Relaxed structures from a DFT study of Ru substituting for Co at the coincidence interface of Si-terminated CoSi2(111) with Ru(0001)

They can include metastable forms and reference structures, such as a clean host or a free molecule. Learned potentials proposed many of the starting structures, and made any amorphous part.

A periodic cell (Co34Ru53Si70), relaxed in r2SCAN with the first 34 atoms held:
157
Lattice="9.3964 3.255 0 -7.5171 6.51 0 5.6379 -1.085 23.7908" pbc="T T T"
Ru 3.912 2.855 18.976
Ru 2.38 4.944 18.976
Ru 4.955 5.226 18.976
Ru 8.289 0.727 19.127
Ru 1.214 2.445 19.085
Ru 6.659 3.095 19.085
Ru 12.126 3.571 19.127
Ru 7.745 5.472 19.127
Ru 3.374 7.486 19.085
Ru 5.478 0.576 19.239
Ru -0.377 4.727 19.239
Ru 6.146 7.722 19.239
Ru 9.387 3.257 19.702
Si 7.393 1.989 21.032
Si 11.482 2.164 21.032
Si -1.889 5.427 21.043
Si 9.285 5.617 21.032
Si 3.792 1.95 21.06
Si 1.656 5.5 21.06
Si 5.798 5.575 21.06
Co 3.749 4.342 21.362
Co 9.461 1.158 21.522
Co 7.531 4.242 21.522
Co 11.167 4.371 21.522
Co 5.596 1.034 21.928
Co -0.04 4.396 21.928
Co 5.69 7.596 21.928
Si 1.897 3.27 22.482
Si 5.603 3.274 22.482
Si 9.387 3.257 22.494
Si 3.747 6.482 22.482
Si 7.528 0.05 22.628
Si 13.093 3.25 22.628
Si 7.539 6.47 22.628
Si -1.889 5.428 0.125
Si 3.77 2.186 0.17
Si 1.87 5.404 0.171
Si 5.607 5.44 0.171
Si -0.013 2.174 0.363
Si -5.647 5.431 0.364
Si -0.009 8.681 0.363
Co -3.724 4.33 0.972
Co 3.748 4.341 0.962
Co -0.023 4.387 0.973
Co -1.922 7.564 0.973
Co 1.91 1.114 1.076
Co 7.464 4.364 1.076
Co 1.872 7.549 1.075
Si 5.595 3.233 1.784
Si -1.875 3.281 1.812
Si 1.864 3.296 1.783
Si 9.385 3.256 1.812
Si -3.755 6.485 1.81
Si -0.039 6.512 1.812
Si 3.784 6.494 1.783
Si -3.764 4.341 3.304
Si -0.01 4.349 3.304
Si 3.75 4.343 3.288
Si -1.894 7.596 3.305
Si 1.879 1.089 3.359
Si 7.503 4.353 3.359
Si 1.864 7.59 3.358
Co -1.89 3.273 4.105
Co 1.877 3.268 4.074
Co 5.615 3.259 4.076
Co 9.386 3.257 4.091
Co -3.757 6.506 4.103
Co -0.023 6.505 4.105
Co 3.754 6.499 4.073
Si -0.006 2.179 4.823
Si 7.497 2.171 4.823
Si 3.752 8.672 4.823
Si 3.749 2.173 4.869
Si -1.891 5.427 4.896
Si 1.87 5.425 4.869
Si 5.626 5.426 4.869
Si -1.918 3.279 6.392
Si 1.901 3.261 6.373
Si 5.609 3.287 6.375
Si 9.387 3.259 6.368
Si -3.737 6.53 6.392
Si -0.011 6.478 6.392
Si 3.736 6.485 6.372
Co 7.464 2.143 7.105
Co -0.014 2.224 7.106
Co 3.795 8.661 7.105
Co 3.778 2.194 7.196
Co -1.89 5.429 7.229
Co 1.874 5.391 7.195
Co 5.595 5.444 7.197
Si 1.867 1.093 7.815
Si 7.502 4.337 7.814
Si 1.875 7.595 7.814
Si 5.596 1.073 8.017
Si 3.748 4.342 8.049
Si -0.007 4.375 8.015
Si 5.654 7.578 8.016
Si 7.448 2.11 9.341
Si -0.037 2.256 9.341
Si 3.831 8.666 9.341
Si 3.73 2.157 9.477
Si -1.89 5.428 9.49
Si 5.65 5.422 9.476
Si 1.863 5.452 9.475
Co 1.762 1.049 10.04
Co 7.594 4.271 10.039
Co 1.887 7.709 10.038
Co 5.549 1.001 10.474
Co -0.046 4.453 10.474
Co 5.74 7.573 10.474
Ru 3.748 4.344 10.629
Si 3.51 0.018 10.967
Si 1.646 3.05 10.969
Si 5.918 3.169 10.967
Si 9.385 3.256 11.027
Si 7.61 6.299 10.968
Si 0.123 6.708 10.968
Si 3.677 6.809 10.967
Ru -1.89 5.43 12.322
Ru 1.367 0.97 12.755
Ru 7.856 3.97 12.752
Ru 2.017 8.089 12.755
Ru 4.125 1.196 12.916
Ru 6.724 1.437 12.871
Ru -0.256 3.22 12.871
Ru 0.835 5.586 12.917
Ru 6.283 6.243 12.918
Ru 4.776 8.371 12.871
Ru 2.536 3.454 13.037
Ru 5.122 3.738 13.037
Ru 3.584 5.836 13.037
Ru 2.744 0.244 14.922
Ru 1.112 2.447 14.95
Ru 6.708 3.004 14.948
Ru 9.386 3.256 14.875
Ru 7.8 5.519 14.923
Ru 0.704 7.26 14.922
Ru 3.427 7.574 14.948
Ru 5.509 0.455 14.961
Ru 3.921 2.699 15.034
Ru -0.495 4.761 14.964
Ru 2.241 5.013 15.036
Ru 5.084 5.311 15.036
Ru 6.234 7.81 14.962
Ru 9.505 1.721 17.043
Ru 2.413 3.373 16.969
Ru 5.255 3.671 16.968
Ru 7.993 3.922 17.041
Ru 10.656 4.129 17.044
Ru 3.576 5.985 16.97
Ru 4.073 1.117 17.059
Ru 6.794 1.423 17.083
Ru -0.305 3.165 17.084
Ru -1.889 5.428 17.127
Ru 0.793 5.674 17.058
Ru 6.377 6.237 17.058
Ru 4.754 8.442 17.084

A periodic cell (Co34Ru53Si70), relaxed in r2SCAN with the first 34 atoms held:
157
Lattice="9.3964 3.255 0 -7.5171 6.51 0 5.6379 -1.085 23.7908" pbc="T T T"
Ru 3.912 2.855 18.976
Ru 2.38 4.944 18.976
Ru 4.955 5.226 18.976
Ru 8.289 0.727 19.127
Ru 1.214 2.445 19.085
Ru 6.659 3.095 19.085
Ru 12.126 3.571 19.127
Ru 7.745 5.472 19.127
Ru 3.374 7.486 19.085
Ru 5.478 0.576 19.239
Ru -0.377 4.727 19.239
Ru 6.146 7.722 19.239
Ru 9.387 3.257 19.702
Si 7.393 1.989 21.032
Si 11.482 2.164 21.032
Si -1.889 5.427 21.043
Si 9.285 5.617 21.032
Si 3.792 1.95 21.06
Si 1.656 5.5 21.06
Si 5.798 5.575 21.06
Co 3.749 4.342 21.362
Co 9.461 1.158 21.522
Co 7.531 4.242 21.522
Co 11.167 4.371 21.522
Co 5.596 1.034 21.928
Co -0.04 4.396 21.928
Co 5.69 7.596 21.928
Si 1.897 3.27 22.482
Si 5.603 3.274 22.482
Si 9.387 3.257 22.494
Si 3.747 6.482 22.482
Si 7.528 0.05 22.628
Si 13.093 3.25 22.628
Si 7.539 6.47 22.628
Si -1.895 5.424 0.121
Si 3.765 2.183 0.169
Si 1.864 5.4 0.169
Si 5.601 5.436 0.168
Si -0.02 2.168 0.361
Si -5.654 5.428 0.362
Si -0.015 8.676 0.361
Co -3.733 4.327 0.969
Co 3.742 4.338 0.96
Co -0.031 4.381 0.968
Co -1.928 7.559 0.969
Co 1.902 1.11 1.072
Co 7.456 4.358 1.072
Co 1.865 7.545 1.071
Si 5.587 3.227 1.78
Si -1.885 3.275 1.801
Si 1.856 3.291 1.777
Si 9.377 3.251 1.807
Si -3.763 6.48 1.801
Si -0.046 6.506 1.8
Si 3.775 6.489 1.78
Si -3.783 4.333 3.299
Si -0.024 4.338 3.298
Si 3.735 4.333 3.284
Si -1.905 7.585 3.298
Si 1.858 1.082 3.352
Si 7.483 4.337 3.351
Si 1.855 7.583 3.35
Co 5.597 3.244 4.07
Co 9.367 3.247 4.084
Co -1.911 3.255 4.09
Co 1.862 3.258 4.067
Co -3.779 6.504 4.089
Co -0.025 6.495 4.088
Co 3.735 6.489 4.072
Si -0.025 2.168 4.807
Si 7.481 2.158 4.815
Si -1.907 5.418 4.847
Si 3.735 8.664 4.812
Si 3.729 2.164 4.871
Si 1.855 5.41 4.875
Si 5.605 5.413 4.864
Si 1.869 3.246 6.358
Si 9.353 3.241 6.359
Si -1.96 3.264 6.376
Si 5.584 3.264 6.36
Si -3.771 6.525 6.378
Si -0.01 6.46 6.368
Si 3.712 6.471 6.371
Co 7.434 2.115 7.101
Co -0.054 2.211 7.083
Co -1.905 5.429 7.146
Co 3.76 8.65 7.091
Co 3.744 2.195 7.212
Co 1.858 5.364 7.221
Co 5.559 5.414 7.196
Si 1.827 1.076 7.799
Si 7.476 4.314 7.798
Si 1.853 7.58 7.816
Si 5.557 1.062 7.988
Si -0.042 4.351 7.981
Si 5.629 7.572 7.969
Si 3.723 4.329 8.067
Si 7.423 2.039 9.34
Si -0.103 2.224 9.319
Si 3.77 8.684 9.333
Si -1.865 5.459 9.355
Si 3.697 2.171 9.499
Si 5.603 5.346 9.479
Si 1.847 5.384 9.509
Co 1.707 1.098 10.014
Co 7.54 4.174 10.018
Co 1.862 7.638 10.046
Co 5.487 0.947 10.493
Co -0.134 4.433 10.473
Ru 5.816 7.576 10.523
Co 3.719 4.31 10.61
Si 1.627 3.102 10.943
Si 5.819 3.125 10.933
Si 3.643 6.713 10.916
Si 3.374 0.1 11.024
Si 9.383 3.219 10.988
Si 7.651 6.108 11.049
Si 0.073 6.678 10.971
Ru 1.376 0.961 12.729
Ru 7.865 3.974 12.731
Ru -1.882 5.433 12.7
Ru 2.022 8.092 12.759
Ru 4.141 1.219 12.935
Ru 6.728 1.438 12.877
Ru -0.236 3.219 12.886
Ru 0.842 5.591 12.918
Ru 4.772 8.38 12.922
Ru 2.545 3.464 13.007
Ru 5.119 3.747 13.011
Ru 3.598 5.833 13.013
Ru 6.285 6.248 12.966
Ru 2.742 0.258 14.938
Ru 1.129 2.448 14.942
Ru 6.709 3.014 14.938
Ru 9.392 3.26 14.867
Ru 7.812 5.513 14.942
Ru 0.714 7.267 14.925
Ru 5.516 0.468 14.967
Ru 3.924 2.715 15.029
Ru -0.483 4.76 14.962
Ru 2.251 5.012 15.027
Ru 5.082 5.306 15.038
Ru 3.426 7.565 14.951
Ru 6.238 7.815 14.984
Ru 9.507 1.724 17.047
Ru 2.416 3.377 16.969
Ru 5.258 3.67 16.97
Ru 7.997 3.919 17.044
Ru 10.656 4.132 17.047
Ru 3.577 5.983 16.971
Ru 4.074 1.126 17.059
Ru 6.797 1.43 17.079
Ru -0.295 3.165 17.083
Ru -1.883 5.433 17.143
Ru 0.8 5.675 17.055
Ru 6.377 6.234 17.06
Ru 4.75 8.442 17.086

A periodic cell (Co34Ru53Si70), relaxed in r2SCAN with the first 34 atoms held:
157
Lattice="9.3964 3.255 0 -7.5171 6.51 0 5.6379 -1.085 23.7908" pbc="T T T"
Ru 3.912 2.855 18.976
Ru 2.38 4.944 18.976
Ru 4.955 5.226 18.976
Ru 8.289 0.727 19.127
Ru 1.214 2.445 19.085
Ru 6.659 3.095 19.085
Ru 12.126 3.571 19.127
Ru 7.745 5.472 19.127
Ru 3.374 7.486 19.085
Ru 5.478 0.576 19.239
Ru -0.377 4.727 19.239
Ru 6.146 7.722 19.239
Ru 9.387 3.257 19.702
Si 7.393 1.989 21.032
Si 11.482 2.164 21.032
Si -1.889 5.427 21.043
Si 9.285 5.617 21.032
Si 3.792 1.95 21.06
Si 1.656 5.5 21.06
Si 5.798 5.575 21.06
Co 3.749 4.342 21.362
Co 9.461 1.158 21.522
Co 7.531 4.242 21.522
Co 11.167 4.371 21.522
Co 5.596 1.034 21.928
Co -0.04 4.396 21.928
Co 5.69 7.596 21.928
Si 1.897 3.27 22.482
Si 5.603 3.274 22.482
Si 9.387 3.257 22.494
Si 3.747 6.482 22.482
Si 7.528 0.05 22.628
Si 13.093 3.25 22.628
Si 7.539 6.47 22.628
Si -1.922 5.432 0.123
Si 3.734 2.189 0.172
Si 1.834 5.407 0.173
Si 5.573 5.438 0.171
Si -0.057 2.179 0.365
Si -5.691 5.438 0.367
Si -0.052 8.685 0.362
Co -3.767 4.333 0.965
Co 3.704 4.341 0.964
Co -0.067 4.394 0.975
Co -1.964 7.568 0.972
Co 1.861 1.119 1.079
Co 7.42 4.366 1.079
Co 1.827 7.555 1.076
Si 5.546 3.239 1.788
Si -1.928 3.284 1.807
Si 1.807 3.3 1.79
Si 9.332 3.261 1.823
Si -3.805 6.488 1.795
Si -0.091 6.521 1.814
Si 3.736 6.496 1.768
Si -3.86 4.349 3.299
Si 3.647 4.345 3.293
Si -0.109 4.361 3.31
Si -1.989 7.611 3.306
Si 1.761 1.102 3.364
Si 7.4 4.358 3.364
Si 1.759 7.611 3.361
Co -1.995 3.276 4.099
Co 1.76 3.274 4.086
Co 5.514 3.269 4.083
Co 9.27 3.269 4.111
Co -3.868 6.521 4.079
Co -0.124 6.526 4.105
Co 3.643 6.51 4.052
Si 3.644 8.683 4.814
Si -0.128 2.188 4.866
Si 3.636 2.183 4.859
Si 7.38 2.182 4.873
Si -2.001 5.44 4.859
Si 1.756 5.437 4.858
Si 5.508 5.439 4.866
Si 3.59 6.513 6.345
Si -2.076 3.273 6.387
Si 1.71 3.263 6.38
Si 5.466 3.307 6.378
Si 9.203 3.275 6.396
Si -3.888 6.536 6.368
Si -0.152 6.522 6.397
Co 3.619 8.679 7.092
Co -0.22 2.206 7.182
Co 3.615 2.205 7.176
Co 7.3 2.188 7.187
Co -2.026 5.428 7.16
Co 1.729 5.419 7.173
Co 5.434 5.465 7.193
Si 1.692 1.091 7.795
Si 1.71 7.618 7.846
Si 5.441 1.066 7.988
Si -0.14 4.367 7.98
Si 3.577 4.36 8.008
Si 7.285 4.353 7.982
Si 5.481 7.636 7.961
Si 3.591 8.725 9.326
Si -0.294 2.202 9.429
Si 3.478 2.164 9.409
Si 7.256 2.159 9.444
Si -2.012 5.398 9.384
Si 1.733 5.465 9.445
Si 5.316 5.557 9.437
Co 1.571 1.114 10.017
Co 1.694 7.681 10.08
Co 5.325 0.864 10.425
Co -0.119 4.438 10.394
Co 5.538 7.709 10.4
Ru 7.054 4.342 10.526
Co 3.547 4.446 10.528
Si 5.196 2.925 10.91
Si 1.58 3.11 10.947
Si -0.092 6.638 10.92
Si 7.456 6.637 10.93
Si 3.226 0.101 11.039
Si 9.247 3.265 10.969
Si 3.524 6.826 10.954
Ru -1.871 5.42 12.39
Ru 1.381 0.946 12.728
Ru 2.06 8.113 12.783
Ru 4.18 1.215 12.896
Ru 6.768 1.432 12.875
Ru -0.245 3.201 12.857
Ru 7.997 3.92 12.946
Ru 0.884 5.614 12.871
Ru 6.364 6.162 12.912
Ru 4.783 8.347 12.874
Ru 2.594 3.463 12.975
Ru 5.301 3.77 12.986
Ru 3.619 5.821 13.002
Ru 2.78 0.247 14.913
Ru 1.156 2.456 14.918
Ru 9.463 3.24 14.928
Ru -0.46 4.765 14.923
Ru 0.732 7.256 14.914
Ru 3.463 7.552 14.949
Ru 5.54 0.452 14.956
Ru 3.968 2.725 14.997
Ru 6.737 2.995 14.984
Ru 2.273 5.008 15.004
Ru 5.105 5.309 15.041
Ru 7.837 5.529 14.963
Ru 6.26 7.811 14.958
Ru 4.09 1.124 17.044
Ru 2.438 3.377 16.955
Ru 5.262 3.674 16.974
Ru 10.695 4.147 17.036
Ru 0.814 5.67 17.048
Ru 3.587 5.975 16.969
Ru 6.808 1.411 17.085
Ru 9.53 1.71 17.052
Ru -0.277 3.176 17.078
Ru 8.027 3.917 17.067
Ru -1.87 5.426 17.121
Ru 6.383 6.246 17.061
Ru 4.77 8.442 17.081

A slab (Co34Ru53Si70), relaxed in r2SCAN with the first 34 atoms held:
157
Lattice="9.3964 3.255 0 -7.5171 6.51 0 0 0 34.78" pbc="T T F"
Ru 3.912 2.855 12.574
Ru 2.38 4.944 12.574
Ru 4.955 5.226 12.574
Ru -1.651 2.217 12.725
Ru 1.214 2.445 12.683
Ru 6.659 3.095 12.683
Ru -4.788 6.826 12.725
Ru 0.772 7.237 12.725
Ru 3.374 7.486 12.683
Ru -3.25 4.467 12.837
Ru -0.377 4.727 12.837
Ru -2.039 7.086 12.837
Ru 9.387 3.257 13.3
Si -0.111 2.362 14.631
Si -5.432 5.419 14.631
Si -1.889 5.427 14.641
Si -0.124 8.499 14.631
Si 3.792 1.951 14.658
Si 1.656 5.5 14.658
Si 5.798 5.575 14.658
Co 3.749 4.342 14.96
Co 1.771 1.116 15.12
Co 7.531 4.242 15.12
Co 1.944 7.668 15.12
Co -3.706 4.341 15.526
Co -0.04 4.396 15.526
Co -1.921 7.544 15.526
Si 1.897 3.27 16.08
Si 5.603 3.274 16.08
Si 9.387 3.257 16.092
Si 3.747 6.482 16.08
Si -1.857 3.215 16.226
Si -3.821 6.505 16.226
Si 0.011 6.56 16.226
Ru 1.298 0.908 6.505
Ru -3.039 2.942 6.517
Ru -0.306 3.17 6.52
Ru 2.449 3.412 6.504
Ru 5.206 3.676 6.503
Ru 7.95 3.931 6.504
Ru -4.63 5.183 6.52
Ru -1.886 5.424 6.523
Ru 0.841 5.671 6.517
Ru 3.6 5.933 6.504
Ru -3.463 7.665 6.517
Ru -0.722 7.922 6.518
Ru 2.006 8.181 6.504
Ru -1.592 2.255 8.539
Ru 1.123 2.482 8.517
Ru 3.912 2.736 8.514
Ru 6.674 2.993 8.517
Ru 9.387 3.256 8.533
Ru 2.28 5.003 8.514
Ru 5.059 5.282 8.514
Ru -4.779 6.754 8.539
Ru 0.709 7.266 8.539
Ru 3.455 7.546 8.518
Ru -3.184 4.534 8.562
Ru -0.466 4.749 8.562
Ru -2.012 6.995 8.561
Ru 2.43 3.394 10.542
Ru 5.231 3.674 10.542
Ru 3.588 5.96 10.542
Ru -3.04 2.961 10.634
Ru 0.824 5.664 10.634
Ru -3.448 7.659 10.634
Ru 1.266 0.893 10.66
Ru -0.296 3.168 10.681
Ru 7.978 3.916 10.661
Ru -4.642 5.178 10.681
Ru -1.888 5.428 10.723
Ru -0.728 7.937 10.682
Ru 2.004 8.217 10.66
Si 3.748 4.343 17.512
Si 1.848 1.098 17.563
Si 7.508 4.319 17.563
Si 1.889 7.611 17.563
Si -3.767 4.338 17.752
Si -0.008 4.348 17.752
Si -1.895 7.599 17.752
Co 1.916 3.245 18.366
Co 5.614 3.304 18.368
Co 9.386 3.257 18.361
Co 3.714 6.478 18.368
Co -1.883 3.21 18.473
Co -3.812 6.53 18.473
Co 0.027 6.541 18.473
Si 0.028 2.157 19.181
Si 3.765 2.192 19.204
Si -5.679 5.401 19.183
Si -1.89 5.427 19.211
Si 1.878 5.4 19.204
Si 5.601 5.431 19.204
Si -0.018 8.721 19.182
Si 1.877 3.253 20.704
Si 5.627 3.266 20.704
Si 9.386 3.257 20.695
Si 3.74 6.508 20.704
Si -1.89 3.253 20.76
Si -3.772 6.513 20.76
Si -0.008 6.515 20.76
Co 0.001 2.164 21.475
Co 3.754 2.178 21.496
Co -5.66 5.419 21.476
Co -1.89 5.426 21.498
Co 1.871 5.418 21.496
Co 5.617 5.428 21.497
Co -0.011 8.695 21.476
Si 1.871 1.08 22.248
Si -3.777 4.342 22.246
Si -0.009 4.333 22.246
Si 3.746 4.34 22.247
Si 7.509 4.346 22.249
Si -1.887 7.601 22.246
Si 1.862 7.595 22.251
Si -0.005 2.163 23.786
Si 3.745 2.165 23.797
Si -5.657 5.422 23.787
Si -1.89 5.423 23.795
Si 1.868 5.43 23.798
Si 5.631 5.422 23.797
Si -0.009 8.687 23.786
Co -3.775 4.339 24.544
Co -0.009 4.332 24.544
Co 3.747 4.337 24.546
Co -1.885 7.596 24.545
Co 1.861 1.071 24.558
Co 7.521 4.337 24.558
Co 1.862 7.607 24.562
Si 1.869 3.249 25.33
Si -1.888 3.257 25.332
Si 5.63 3.252 25.329
Si -3.765 6.502 25.332
Si -0.015 6.504 25.332
Si 3.745 6.507 25.33
Si 9.386 3.253 25.4
Si 1.912 1.103 26.836
Si -3.774 4.339 26.839
Si -0.011 4.335 26.839
Si 3.747 4.336 26.845
Si 7.468 4.368 26.836
Si 1.859 7.548 26.842
Si -1.89 7.595 26.84
Co 1.884 3.249 27.621
Co -1.903 3.263 27.623
Co 5.624 3.265 27.62
Co -3.756 6.51 27.624
Co -0.017 6.489 27.622
Co 3.738 6.493 27.62
Ru 9.387 3.259 27.869
Si 3.773 2.168 28.277
Si -1.891 5.419 28.282
Si 1.86 5.4 28.276
Si 5.614 5.438 28.278
Si -0.013 2.317 28.364
Si -5.524 5.345 28.359
Si -0.13 8.598 28.358

A slab (Co34Ru53Si70), relaxed in r2SCAN with the first 34 atoms held:
157
Lattice="9.3964 3.255 0 -7.5171 6.51 0 0 0 34.78" pbc="T T F"
Ru 3.912 2.855 12.574
Ru 2.38 4.944 12.574
Ru 4.955 5.226 12.574
Ru -1.651 2.217 12.725
Ru 1.214 2.445 12.683
Ru 6.659 3.095 12.683
Ru -4.788 6.826 12.725
Ru 0.772 7.237 12.725
Ru 3.374 7.486 12.683
Ru -3.25 4.467 12.837
Ru -0.377 4.727 12.837
Ru -2.039 7.086 12.837
Ru 9.387 3.257 13.3
Si -0.111 2.362 14.631
Si -5.432 5.419 14.631
Si -1.889 5.427 14.641
Si -0.124 8.499 14.631
Si 3.792 1.951 14.658
Si 1.656 5.5 14.658
Si 5.798 5.575 14.658
Co 3.749 4.342 14.96
Co 1.771 1.116 15.12
Co 7.531 4.242 15.12
Co 1.944 7.668 15.12
Co -3.706 4.341 15.526
Co -0.04 4.396 15.526
Co -1.921 7.544 15.526
Si 1.897 3.27 16.08
Si 5.603 3.274 16.08
Si 9.387 3.257 16.092
Si 3.747 6.482 16.08
Si -1.857 3.215 16.226
Si -3.821 6.505 16.226
Si 0.011 6.56 16.226
Ru 1.298 0.907 6.505
Ru -3.039 2.941 6.517
Ru -0.306 3.169 6.52
Ru 2.449 3.412 6.504
Ru 5.206 3.676 6.503
Ru 7.95 3.931 6.504
Ru -4.63 5.182 6.52
Ru -1.886 5.424 6.523
Ru 0.841 5.67 6.517
Ru 3.6 5.932 6.504
Ru -3.462 7.665 6.517
Ru -0.722 7.922 6.518
Ru 2.006 8.181 6.504
Ru -1.592 2.255 8.539
Ru 1.123 2.482 8.517
Ru 3.912 2.736 8.513
Ru 6.674 2.993 8.517
Ru 9.388 3.256 8.533
Ru 2.28 5.002 8.514
Ru 5.059 5.281 8.514
Ru -4.779 6.754 8.539
Ru 0.709 7.265 8.539
Ru 3.455 7.545 8.518
Ru -3.184 4.533 8.562
Ru -0.466 4.749 8.562
Ru -2.012 6.994 8.561
Ru 2.43 3.393 10.542
Ru 5.231 3.673 10.542
Ru 3.588 5.959 10.542
Ru -3.04 2.961 10.634
Ru 0.824 5.663 10.635
Ru -3.448 7.659 10.634
Ru 1.266 0.892 10.66
Ru -0.296 3.167 10.681
Ru 7.978 3.916 10.661
Ru -4.642 5.178 10.681
Ru -1.888 5.428 10.723
Ru -0.728 7.937 10.682
Ru 2.003 8.217 10.661
Si 3.751 4.344 17.513
Si 1.851 1.097 17.563
Si 7.509 4.319 17.561
Si 1.887 7.609 17.564
Si -3.77 4.339 17.755
Si -0.007 4.349 17.754
Si -1.893 7.597 17.755
Co 1.92 3.247 18.363
Co 5.617 3.305 18.366
Co 9.385 3.255 18.354
Co 3.71 6.477 18.369
Co -1.888 3.212 18.471
Co -3.812 6.531 18.476
Co 0.027 6.538 18.476
Si 0.029 2.157 19.15
Si 3.768 2.195 19.203
Si -5.682 5.4 19.18
Si -1.891 5.426 19.22
Si 1.878 5.4 19.214
Si 5.595 5.432 19.201
Si -0.017 8.719 19.183
Si 1.88 3.256 20.699
Si 5.627 3.264 20.703
Si 3.734 6.508 20.708
Si 1.868 9.76 20.683
Si -1.894 3.263 20.756
Si -3.761 6.508 20.763
Si -0.008 6.518 20.763
Co -0.003 2.165 21.429
Co 3.758 2.178 21.5
Co -5.662 5.424 21.477
Co -1.879 5.426 21.519
Co 1.862 5.416 21.518
Co 5.616 5.431 21.494
Co -0.009 8.694 21.485
Si 1.879 1.086 22.244
Si 7.498 4.347 22.246
Si -3.778 4.347 22.255
Si -0.007 4.331 22.277
Si 3.748 4.342 22.257
Si -1.886 7.603 22.263
Si 1.863 7.591 22.264
Si -0.003 2.161 23.669
Si 3.766 2.167 23.796
Si -5.657 5.442 23.767
Si -1.876 5.427 23.809
Si 1.863 5.417 23.817
Si 5.637 5.449 23.788
Si -0.034 8.7 23.777
Co 1.861 1.113 24.563
Co -0.013 4.26 24.625
Co -3.805 4.381 24.557
Co 3.791 4.356 24.554
Co 7.522 4.377 24.563
Co -1.876 7.592 24.577
Co 1.853 7.577 24.588
Si 1.867 9.678 25.19
Si -2.003 3.315 25.329
Si 1.987 3.303 25.326
Si 5.638 3.26 25.344
Si -3.763 6.528 25.347
Si 3.747 6.506 25.346
Si -0.016 6.487 25.355
Ru -0.008 2.021 26.226
Si 2.019 1.087 26.895
Si -3.769 4.364 26.874
Si 3.76 4.354 26.883
Si 7.366 4.352 26.902
Si -0.016 4.474 26.913
Si -1.903 7.605 26.881
Si 1.861 7.674 26.909
Co -1.882 3.282 27.643
Co 1.871 3.261 27.64
Co 3.716 6.535 27.64
Co 5.648 3.29 27.687
Co -3.79 6.526 27.694
Co 0.01 6.57 27.667
Si 3.794 2.227 28.32
Si -5.566 5.356 28.314
Si 1.879 5.428 28.266
Si -1.892 5.471 28.311
Si 5.579 5.502 28.29
Si -0.098 8.642 28.331
Si -0.007 2.645 28.682
